Calculated properties

Within ωB97X-D3(BJ), gaseous Cu(PMe3)⁻ (singlet, in loosely held pieces, anion of: (trimethylphosphine)copper) is found to have a Cu–P distance of 4.771 Å.